First-principles data

[BEEF-vdW (Quantum ESPRESSO, free layers: 2, k points: 12, layers: 4)] oxygen on Ru(0001) at +0.5% strain: differential O adsorption energy from 1/2 to 1 ML = -1.61 eV
[HSE06 (VASP, free layers: 2, k points: 12, layers: 4)] O adsorbed on monolayer Pd on Ru(0001) under +0.8% strain: differential O adsorption energy from 1/2 to 1 ML = 1.60 eV